DFT results

[r2SCAN meta-GGA] Rh (space group Fm-3m), Ti_Rh + N_i defect complex, 108-site supercell, pair separation 2.03 Å, 4 common host neighbors, N coordinated by 5 Rh: excess relaxation volume of the pair over the two separated defects combined = -0.9 Å³, max. displacement of a matrix atom = 0.11 Å, q_Bader(Ti) = 1.56 e, minimum Ti-Rh distance = 2.60 Å, distance of the titanium atom from its nominal lattice position = 0.13 Å, q_Bader(N) = -1.01 e